formula & system & functional & remark & energy relative to the average O site, charge +1 [eV] \\
\hline
interstitial H in amorphous In-Ga-Sn-Zn oxide (In:Ga:Sn:Zn = 2:1:1:2) & mean over O sites bonded to 1 In + 1 Ga + 1 Sn + 1 Zn & r²SCAN & a learned potential made the glass; not checked against measurements & 0.18 \\
H interstitial in amorphous In-Sn-Zn-O (In:Sn:Zn = 3:1:2) & mean over O sites bonded to 3 In + 1 Zn & r²SCAN & a learned potential made the glass; not checked against measurements & 0.11 \\